Simulation summary

1. Hg2SiTe4 (I-42m): r²SCAN formation energy per atom -0.16 eV atom⁻¹
2. BaIrRhO₆ (barium iridium rhodium oxide) (P312, trigonal): DFT-LDA formation energy per atom -1.67 eV atom⁻¹
3. RbCu₃TeSe (P3m1, trigonal): HSE formation energy per atom -0.52 eV atom⁻¹
4. LaInGe₂ (lanthanum indium germanide) (P3̄m1, trigonal): HSE formation energy per atom -0.55 eV atom⁻¹
5. V₅RuSi₂ (vanadium ruthenium silicide) (P4̄m2, tetragonal): r2SCAN+SOC formation energy per atom -0.63 eV atom⁻¹
6. Mg4NbS3O2 (Cm): GGA-PBEsol formation energy per atom -1.51 eV atom⁻¹
7. Cs₃LiMoWO₈ (P3m1, trigonal): r²SCAN formation energy per atom -2.30 eV atom⁻¹
8. intermetallic Sc₃Pb₂ (R3̄m, rhombohedral): r2SCAN+rVV10 formation energy per atom -0.35 eV atom⁻¹
9. CoPd₃Si₈ (cobalt palladium silicide) (Pm3̄m, cubic): SevenNet-0 (machine-learned potential) formation energy per atom -0.33 eV atom⁻¹
10. intermetallic TaWRu₄Pt₂ (C2/m, monoclinic): rVV10 formation energy per atom -0.25 eV atom⁻¹
11. β-beryllium monoxide: TM formation energy per atom -2.77 eV atom⁻¹; vs lab value: BeO (P63mc): formation enthalpy -611 kJ/mol, or -3.17 eV/atom (298 K)
12. half-Heusler TiCoAs (F-43m): GGA-PBEsol formation energy per atom -0.91 eV atom⁻¹
13. Hf₄Sb₃AsBi₄ (I4mm, tetragonal): r²SCAN formation energy per atom -0.19 eV atom⁻¹
14. Sn3PbS3Se (Pmmm): r2SCAN+SOC formation energy per atom -0.44 eV atom⁻¹
15. HfSTe (P6̄m2, hexagonal): GGA-PBEsol (remark: doubtful: it includes the strain energy of another functional's geometry) formation energy per atom -1.01 eV atom⁻¹
16. intermetallic Ta₄NbV₂ (Cmmm, orthorhombic): BLYP (remark: doubtful: it includes the strain energy of another functional's geometry) formation energy per atom 0.06 eV atom⁻¹